Computed values

compound  system  theory  remark  result
non-crystalline SiO2  one N2 molecule  transition-state theory on r2SCAN+rVV10  a learned potential made the glass; uncertain by an order of magnitude or more  log10 of the permeation coefficient in mol/(m·s·Pa) (low-pressure limit, 200 °C, median of 5 cells) -24.2; log10 of the permeation coefficient in mol/(m·s·Pa) (low-pressure limit, 400 °C, median of 5 cells) -21.5; log10 of the permeation coefficient in mol/(m·s·Pa) (low-pressure limit, 900 °C, median of 5 cells) -18.6
OSG (SiCOH) with two methyl groups per three Si atoms (modeled as Si27C18O45H54)  one HCl molecule, at one cell's bottleneck, centred 1.39 Å from the nearest atom of the undisturbed glass, closest contact H to O 1.99 Å  transition-state theory on r2SCAN+rVV10  not checked against measurements; the glass is a bond-switching model; uncertain by an order of magnitude or more; a real film may be far more permeable  log₁₀[P/(mol m⁻¹ s⁻¹ Pa⁻¹)] (that cell, dilute gas, 200 °C) -20.4; log₁₀[P/(mol m⁻¹ s⁻¹ Pa⁻¹)] (that cell, dilute gas, 400 °C) -18.8